Computed values

With LAK on r²SCAN geometries, we obtain for a Zn atom (bonded to 5 O; to 4 O without the defect; 2.72 Å from the defect) at interstitial H (charge +1; as a hydroxyl; nearest metals Ga at 2.5 Å, Zn at 2.7 Å, In at 2.9 Å, Ga at 3.0 Å and In at 3.0 Å) in InGaZnO4 in a low-density amorphous state at 5.24 g/cm³ (remark: such values missed their lab check; a learned potential made the glass; the sign means little, as η is near 1) a ⁶⁷Zn quadrupole coupling constant (C_Q) of -40.1 MHz.
With LAK on r²SCAN geometries, we obtain for a Zn atom (bonded to 4 O; to 5 O without the defect; 2.60 Å from the defect) at interstitial H (charge -1; as a hydroxyl; nearest metals Ga at 2.3 Å, In at 2.4 Å, Ga at 2.6 Å, Zn at 2.6 Å and In at 2.6 Å) in amorphous 1:2:1 indium-gallium-zinc oxide (remark: such values missed their lab check; a learned potential made the glass; metals trap two of the electrons, and in HSE06 such forms are almost never as stable as charge +1; includes a lasting rearrangement of the glass) a ⁶⁷Zn quadrupole coupling constant (C_Q) of 30.6 MHz.
With r²SCAN, we obtain for a Zn atom (bonded to 4 O; 2.25 Å from the defect) at interstitial H (charge +1; as a hydroxyl; nearest metals Zn at 2.3 Å, Zn at 2.3 Å, In at 2.6 Å, Ga at 2.8 Å and In at 3.0 Å) in amorphous 2:1:1 indium-gallium-zinc oxide (remark: such values missed their lab check; a learned potential made the glass) a ⁶⁷Zn quadrupole coupling constant (C_Q) of -8.7 MHz and a quadrupolar asymmetry parameter η_Q of 0.42.
Calculations on a Zn atom (bonded to 4 O; 3.57 Å from the defect) at an O vacancy (charge +2; the missing O was bonded to 4 Zn; nearest metals Zn at 1.9 Å, Zn at 2.4 Å, Zn at 2.7 Å, Zn at 2.8 Å and Ga at 3.1 Å) in Ga-Zn-O in the amorphous phase (Ga:Zn at. ratio 1:5) with r²SCAN (remark: such values missed their lab check; a learned potential made the glass; includes a lasting rearrangement of the glass) yield a ⁶⁷Zn quadrupole coupling constant (C_Q) of 13.6 MHz and a quadrupolar asymmetry parameter η_Q of 0.40.
With r²SCAN, we obtain for a Zn atom (bonded to 5 O; 3.94 Å from the defect) at an O vacancy holding one H (charge +1; as H on metal; the missing O was bonded to 3 Ga; nearest metals Ga at 1.7 Å, Ga at 1.9 Å, Ga at 2.0 Å, Zn at 3.5 Å and Zn at 3.5 Å) in amorphous 1:3:2 indium-gallium-zinc oxide (remark: such values missed their lab check; a learned potential made the glass) a ⁶⁷Zn quadrupole coupling constant (C_Q) of -11.6 MHz and a quadrupolar asymmetry parameter η_Q of 0.38.
With HSE06 on r²SCAN geometries, we obtain for a Zn atom (bonded to 4 O; 3.41 Å from the defect) at an O vacancy (charge 0; the missing O was bonded to 2 In and 2 Zn; nearest metals In at 1.4 Å, Zn at 2.1 Å, In at 2.7 Å, Zn at 3.2 Å and Zn at 3.3 Å) in In-Zn-O in the amorphous phase (In:Zn at. ratio 1:3) (remark: such values missed their lab check; a learned potential made the glass; includes a lasting rearrangement of the glass) a ⁶⁷Zn quadrupole coupling constant (C_Q) of -10.2 MHz.
With r²SCAN, we obtain for a Zn atom (bonded to 4 O; 3.58 Å from the defect) at an O vacancy (charge 0; the missing O was bonded to 2 Ga and 2 Zn; nearest metals Ga at 1.4 Å, Ga at 1.6 Å, Zn at 2.1 Å, Zn at 2.6 Å and Ga at 3.4 Å) in Ga-Zn-O in the amorphous phase (Ga:Zn at. ratio 2:1) (remark: such values missed their lab check; a learned potential made the glass) a ⁶⁷Zn quadrupole coupling constant (C_Q) of 29.6 MHz and a quadrupolar asymmetry parameter η_Q of 0.47.
With r²SCAN, we obtain for a Zn atom (bonded to 4 O at 1.92 to 2.01 Å) in amorphous 3:1:1 indium-gallium-zinc oxide (quenched structure 3, no defects) (remark: such values missed their lab check; a learned potential made the glass; the sign means little, as η is near 1) a ⁶⁷Zn quadrupole coupling constant (C_Q) of -14.3 MHz and a quadrupolar asymmetry parameter η_Q of 0.95.
Calculations on a Zn atom (bonded to 4 O; to 5 O without the defect; 2.87 Å from the defect) at interstitial H (charge +1; as a hydroxyl; nearest metals Ga at 2.3 Å, Zn at 2.5 Å, In at 2.5 Å, Ga at 2.6 Å and Zn at 2.9 Å) in amorphous 2:1:2 indium-gallium-zinc oxide with r²SCAN (remark: such values missed their lab check; a learned potential made the glass) yield a ⁶⁷Zn quadrupole coupling constant (C_Q) of 21.3 MHz and a quadrupolar asymmetry parameter η_Q of 0.30.
With HSE06 on r²SCAN geometries, we obtain for a Zn atom (bonded to 3 O; to 4 O without the defect; 1.83 Å from the defect) at an O vacancy (charge 0; the missing O was bonded to 1 In, 1 Ga and 2 Zn; nearest metals Ga at 1.7 Å, Zn at 1.8 Å, Zn at 1.9 Å, In at 2.6 Å and Ga at 3.3 Å) in amorphous In-Ga-Zn oxide (In:Ga:Zn = 3:1:2) (remark: such values missed their lab check; a learned potential made the glass) a ⁶⁷Zn quadrupole coupling constant (C_Q) of -18.8 MHz.
With r²SCAN, we obtain for a Zn atom (bonded to 4 O; 2.70 Å from the defect) at interstitial H (charge -1; as a hydroxyl; nearest metals In at 2.6 Å, Zn at 2.6 Å, In at 2.7 Å, Zn at 2.7 Å and In at 2.8 Å) in amorphous 5:1:6 indium-gallium-zinc oxide (remark: such values missed their lab check; a learned potential made the glass; the structure isn't a minimum in HSE06; it may ionize in a larger cell; metals trap two of the electrons, and in HSE06 such forms are almost never as stable as charge +1) a ⁶⁷Zn quadrupole coupling constant (C_Q) of 39.8 MHz and a quadrupolar asymmetry parameter η_Q of 0.14.
With LAK on r²SCAN geometries, we obtain for a Zn atom (neighbours O at 1.90, 2.03 and 2.03 Å; H at 1.68 Å; nearest metal In at 2.84 Å; 1.68 Å from the defect) at interstitial H (charge -1; as H on metal; nearest metals Zn at 1.7 Å, In at 2.0 Å, Zn at 2.5 Å, Ga at 3.1 Å and Zn at 3.1 Å) in amorphous 1:1:2 indium-gallium-zinc oxide (remark: such values missed their lab check; a learned potential made the glass; usually not the lowest form at this charge) a ⁶⁷Zn quadrupole coupling constant (C_Q) of -20.0 MHz and a quadrupolar asymmetry parameter η_Q of 0.28.